Simulation summary

With DFT-r2SCAN, we obtain for Hf8C3N4 in C2/m a total magnetic moment per atom of 0.0 Bohr magnetons per atom.
With DD-r²SCANH with spin-orbit coupling, we obtain for Y3ScO6 in Ia-3 a computed Eg of 6.4 eV.
Calculations on α-quartz beryllium fluoride with rev-vdW-DF2 yield a computed smallest direct band-gap energy Eg,dir of 8.48 eV.
With DFT-r2SCAN, we obtain for TbHTe in P-6m2 an e-ph coupling parameter for 0.05 doped holes per atom using the r²SCAN functional of 0.448, an ω_log (r2SCAN, 0.05 holes/atom) of 17.2 meV, a Tc (anisotropic, r2SCAN, 0.05 holes/atom) of 0.9 K and a r2SCAN superconducting transition temperature at a doping of 0.05 holes per atom of 1.2 K.
With DFT-r2SCAN, we obtain for Mg3ScO4 in Cmmm a B0 of 156 GPa.
Calculations on KInAl2Te4 in I422 with DFT-HSE06 yield a computed smallest direct band-gap energy Eg,dir of 2.69 eV, a crystallographic density Dx of 4.70 g/cm³ and an E_compound − E_competing phases of 11 meV per atom.
With DFT-r2SCAN, we obtain for ZrFe6Ge6 in P6/mmm a B0 of 144 GPa.
With Boltzmann equation in the hybrid HSE06, we obtain for Ca6Al2O in C2/m (remark: without scattering by electrons or spins, k-mesh untested; metallic, and in good metals electrons carry most of the heat; the lattice part leaves out scattering by electrons, so may be too high) a max-to-min anisotropy ratio of the phonon thermal conductivity at 300 K from HSE06 BTE calculations of 1.28, a lattice contribution to the thermal conductivity at 300 K, minimized over direction (Boltzmann equation, HSE06 hybrid functional) of 1.61 W/(m·K) and a κl,avg (HSE06, T = 300 K) of 1.76 W/(m·K).
Calculations on Sc4SiTe3 in P2/c (gap: HSE06, wavelength: 365, period: 40, width: 12, height: 150) with r²SCAN, with independent particles yield a real part of the film's complex refractive index at 365 nm of 2.85 and an imaginary part of the film's refractive index at 365 nm of 1.62.
Calculations on K2AgRhCl6 in P-3m1 with DFT-HSE06 yield a computed smallest direct band-gap energy Eg,dir of 2.92 eV and a computed band gap in the presence of spin-orbit coupling of 2.82 eV.
Calculations on the (011) surface of Lu3TaO7 in C2221 with DFT-r2SCAN yield an IP of 6.3 eV.
With r²SCAN+rVV10, we obtain for YScSb in P4/nmm an E_f of -1.0 eV atom⁻¹.
Calculations on Zn2TeS in P-4m2 with r²SCAN+rVV10 yield a crystallographic density Dx of 5.13 g/cm³, an E_compound − E_competing phases of 66 meV per atom and a cohesive energy per atom of 2.92 eV atom⁻¹.
Calculations on Mg2(BO3)F in Pnma with DFT-HSE06 yield a computed smallest direct band-gap energy Eg,dir of 6.57 eV.
Calculations on BeB2 in Cmcm with DFT-r2SCAN yield an atomic volume of 8 Å^3/atom.
Calculations on LaNi4Rh in Cmmm with r²SCAN, for the best-conducting or the mean polarisation yield a lowest plasmon energy (best-conducting or mean polarization) of 8.59 eV.